DFT results

| Formula | Case | Theory | Remark | Result |
|---|---|---|---|---|
| CHC(O)CHC(C)O adsorbed on Mo(111) | - | rev-vdW-DF2 | - | net adsorbate charge (Bader partitioning of the electron density) -2.79 e; work function change upon adsorption at one adsorbate per 1.2 nm² 0.16 eV; ω$_{max}$ of the adsorbate (harmonic) 3040 cm-1 |
| Ti(N(CH3)2)Cp adsorbed on Al-terminated Al3Ti(110) | - | rev-vdW-DF2 | - | net adsorbate charge (Bader partitioning of the electron density) -0.15 e; work function change upon adsorption at one adsorbate per 1.4 nm² -0.60 eV; ω$_{max}$ of the adsorbate (harmonic) 3154 cm-1 |
| adsorbed RhH(PF$_{3}$)$_{4}$ on Rh(111) with preadsorbed P at 5.1 atoms/nm² | surface cell area 1.57 nm² | rev-vdW-DF2 | - | net adsorbate charge (Bader partitioning of the electron density) -0.08 e; ΔΦ (after minus before adsorption) -0.01 eV; ω$_{max}$ of the adsorbate (harmonic) 1976 cm-1 |
| Ti(HN(CH3)2)(N(CH3)2)(NH2)Cp adsorbed on N/Ti-terminated TiN(100) | - | rev-vdW-DF2 | - | net adsorbate charge (Bader partitioning of the electron density) -0.23 e; work function change upon adsorption at one adsorbate per 1.34 nm² -0.36 eV; ω$_{max}$ of the adsorbate (harmonic) 3422 cm-1 |
| aniline adsorbed on hydroxylated anatase TiO2(001), with 4.7 terminal OH per nm² | molecular adsorption, coverage 0.78 nm⁻² | r2SCAN+rVV10 | the real surface's reconstruction is left out | Bader net charge on the adsorbed molecule or its fragments 0.16 e; vacuum energy level shift on adsorption -0.54 eV |
| HF adsorbate on a free graphene layer | molecular adsorption, coverage 0.77 nm⁻² | r2SCAN+rVV10 | - | Bader net charge on the adsorbed molecule or its fragments -0.03 e; change in surface work function due to the adsorbate 0.55 eV |
| CHCHCCO on the (111) surface of iridium | - | rev-vdW-DF2 | - | net adsorbate charge (Bader partitioning of the electron density) -0.49 e; work function change upon adsorption at one adsorbate per 1.03 nm² -0.09 eV; ω$_{max}$ of the adsorbate (harmonic) 3006 cm-1 |
| CH3C(N)NC(CH2)O adsorbed on Cu(111) | - | rev-vdW-DF2 | - | net adsorbate charge (Bader partitioning of the electron density) -1.24 e; work function change upon adsorption at one adsorbate per 0.9 nm² -0.15 eV; ω$_{max}$ of the adsorbate (harmonic) 3070 cm-1 |
| NO on fluorinated α-Al$_{2}$O$_{3}$(0001) with 15.3 bridging F/nm² | molecular adsorption, coverage 0.73 nm⁻² | r2SCAN+rVV10 | - | Bader net charge on the adsorbed molecule or its fragments 0.00 e; vacuum energy level shift on adsorption 0.00 eV; magnitude of the net Hirshfeld spin moment on the adsorbate 0.99 μB |
| CH3 adsorbed on Si(100)-(2×1), with one Cl on each dimer atom | coverage 0.85 per nm², intact | r2SCAN+rVV10 | a bond of the surface opens | Bader net charge on the adsorbed molecule or its fragments -0.63 e; vacuum energy level shift on adsorption -0.08 eV; magnitude of the net Hirshfeld spin moment on the adsorbate 0.01 μB |
| AlCl3/a-HfO2, clean amorphous surface | coverage 0.84 per nm², intact | r2SCAN+rVV10 | one small patch, and a learned potential made the glass | Bader net charge on the adsorbed molecule or its fragments 0.09 e; vacuum energy level shift on adsorption 0.59 eV |
| SiH$_{3}$/monolayer MoS$_{2}$, freestanding | molecular adsorption, coverage 0.72 nm⁻² | r2SCAN+rVV10 | the gap nearly closes, so it's sensitive to the cell and method | Bader net charge on the adsorbed molecule or its fragments 0.77 e; vacuum energy level shift on adsorption -0.60 eV; magnitude of the net Hirshfeld spin moment on the adsorbate 0.01 μB |
| atomic F adsorbed on bare CoSi2(111), ending in a Si-Co-Si trilayer | surface coverage 0.91 /nm² | r2SCAN+rVV10 | - | Bader net charge on the adsorbed molecule or its fragments -0.88 e; change in surface work function due to the adsorbate 0.13 eV; magnitude of the net Hirshfeld spin moment on the adsorbate 0.00 μB |
| N$_{2}$O adsorbed on hydroxylated hexagonal La$_{2}$O$_{3}$(0001) with 10.0 OH per nm² | molecular adsorption, coverage 0.83 nm⁻² | r2SCAN+rVV10 | one of several forms of this termination; the surface is metastable, as it has a lower form | Bader net charge on the adsorbed molecule or its fragments -0.03 e; vacuum energy level shift on adsorption -0.02 eV |
| cyclo[CH(SiCl)CHCHCHCH] adsorbate on the Si-terminated (112) facet of tetragonal MoSi$_{2}$ | - | rev-vdW-DF2 | the surface itself rearranges | net adsorbate charge (Bader partitioning of the electron density) -2.29 e; work function change upon adsorption at one adsorbate per 1.24 nm² -0.12 eV; ω$_{max}$ of the adsorbate (harmonic) 2973 cm-1 |
| Si$_{2}$H$_{6}$ surface species on the silicon termination of C54-TiSi$_{2}$(111) with N(CH$_{3}$)$_{2}$ preadsorbed at an areal density of 3.7 nm⁻² | surface cell area 1.36 nm² | rev-vdW-DF2 | an adsorbed state may be short-lived; it may split as it lands | net adsorbate charge (Bader partitioning of the electron density) -0.01 e; ΔΦ (after minus before adsorption) 0.07 eV; ω$_{max}$ of the adsorbate (harmonic) 2159 cm-1 |